First-principles data

PBE0@PBE run on γ-Si3N4 in Fd-3m finished: calculated electronic band gap = 5.43 eV [expt.: band gap = 5.05 eV (γ, spinel, direct)]
DFT (PBE) run on In7As6Sb in R3m, no. 160 finished: calculated electronic band gap = 0.00 eV